Calculated properties

AM05 gives neutral antisite tin on the zinc sublattice (Sn_Zn) in ZnGa2SnN4 (I-4, no. 82) (40-atom cell, from the pure elements) (remark: doubtful: it includes the strain energy of another functional's geometry) an energy of formation of 2.7 eV.

GGA-PBEsol predicts that neutral antisite silver on the indium sublattice (Ag_In) in Pd2Au3AgIn3 (P-62m, no. 189) (27-atom cell, from the pure elements) has an energy of formation of 0.2 eV.